Computed values

Formula & Space group & System & Functional & Remark & Binding energy (positive for attraction) [eV] \\
\hline
Cu & Fm-3m, cubic & Mg-B pair (Mg on Cu's site and interstitial B), 2.90 Å pair in a 108-site cell, 3 host atoms common to both first shells, B–Cu coordination number 6 & PBEsol on rescaled r2SCAN geometries & not checked against measurements; the lone B has another site of nearly the same energy & 0.186 \\